crystal; space group; case; experiment; theory; remark; result
CaBi2S3O; Cm; -; -; GGA-PBEsol; -; "cell parameter a 13.40 Å; unit-cell parameter b 3.908 Å; unit cell dimension c 6.807 Å; calculated density 5.583 g/cm^3; average nearest-neighbor distance ⟨dNN⟩ 2.516 Å; conventional unit-cell parameter β 108.0 °"
niobium tungsten carbide (Nb5WC3); P3m1; -; -; r²SCAN; -; "cell parameter a 3.121 Å; unit cell dimension c 14.74 Å; calculated density 9.139 g/cm^3; average nearest-neighbor distance ⟨dNN⟩ 2.178 Å"
intermetallic PdPt5Ag2; Immm; -1.6% uniaxial strain along [001]; -; r²SCAN; -; "cell parameter a 5.566 Å; unit-cell parameter b 5.590 Å; unit cell dimension c 7.982 Å; calculated density 17.35 g/cm^3; average nearest-neighbor distance ⟨dNN⟩ 2.783 Å; shortest Ag–X distance (X in the first shell) 2.783 Å"
cubic antiperovskite Mg3NSb; -; at 5 GPa; -; r²SCAN; -; "cell parameter a 4.266 Å; calculated density 4.462 g/cm^3; average nearest-neighbor distance ⟨dNN⟩ 2.310 Å; shortest N–X distance (X in the first shell) 2.133 Å; maximum distance from N to its first-shell neighbors 2.133 Å; relative volume change -5.016 %"
mercury molybdenum tungsten oxide (Hg2MoWO8); C2; -; -; r²SCAN; doubtful: two programs disagree under PBEsol; cell parameter a 11.33 Å
In4PAsSb2; Pmm2; +1% biaxial strain in the (001) plane; -; r²SCAN; -; "cell parameter a 4.492 Å; unit-cell parameter b 4.492 Å; unit cell dimension c 12.38 Å; calculated density 5.375 g/cm^3; average nearest-neighbor distance ⟨dNN⟩ 2.707 Å; shortest As–X distance (X in the first shell) 2.676 Å"
MgCd2S2Se; I-4m2; +0.8% biaxial strain in the (001) plane; -; r²SCAN; -; "cell parameter a 4.211 Å; unit cell dimension c 17.33 Å; calculated density 4.239 g/cm^3; average nearest-neighbor distance ⟨dNN⟩ 2.526 Å; shortest Mg–X distance (X in the first shell) 2.465 Å; maximum distance from Mg to its first-shell neighbors 2.465 Å"
In5N4P; R3m; -1.5% uniaxial strain along [0001]; -; r²SCAN; -; "cell parameter a 3.650 Å; unit cell dimension c 44.79 Å; calculated density 6.375 g/cm^3; average nearest-neighbor distance ⟨dNN⟩ 2.187 Å; shortest N–X distance (X in the first shell) 2.136 Å; maximum distance from N to its first-shell neighbors 2.206 Å"
calcium cobalt carbide (Ca3CoC4); C2/m; -0.5% biaxial strain in the (100) plane; -; r²SCAN; -; "cell parameter a 15.25 Å; unit-cell parameter b 3.570 Å; unit cell dimension c 4.589 Å; calculated density 3.103 g/cm^3; average nearest-neighbor distance ⟨dNN⟩ 1.835 Å; shortest Co–X distance (X in the first shell) 1.800 Å"
indium aluminum selenide (In3AlSe6); R3; -1.5% biaxial strain in the (0001) plane; -; r²SCAN; -; "cell parameter a 6.698 Å; unit cell dimension c 18.51 Å; calculated density 5.854 g/cm^3; average nearest-neighbor distance ⟨dNN⟩ 2.596 Å; shortest Al–X distance (X in the first shell) 2.537 Å; maximum distance from Al to its first-shell neighbors 2.603 Å"
strontium oxide (SrO2); Cmcm; -1% uniaxial strain along [100]; unstrained SrO2 (tetragonal, I4/mmm): density = 4.71 g/cm³ (X-ray density); r²SCAN; -; "cell parameter a 5.098 Å; unit-cell parameter b 8.332 Å; unit cell dimension c 4.894 Å; calculated density 3.822 g/cm^3; average nearest-neighbor distance ⟨dNN⟩ 1.832 Å; shortest O–X distance (X in the first shell) 1.497 Å"
ScZrN; P-6m2; -0.75% biaxial strain in the (11-20) plane; -; r²SCAN; -; "cell parameter a 3.174 Å; unit cell dimension c 10.77 Å; calculated density 5.283 g/cm^3; average nearest-neighbor distance ⟨dNN⟩ 2.356 Å; shortest N–X distance (X in the first shell) 2.163 Å; maximum distance from N to its first-shell neighbors 2.322 Å"